DFT results

Si at the Σ13 (431)[-111] symmetric tilt grain boundary in bcc Mo, substituting for Mo 1.7 Å from the boundary plane, one solute atom per 1.01 nm²; r²SCAN (remark: this method missed its lab check); energy of the segregated solute minus that of the solute on a substitutional site in bulk Mo -0.37 eV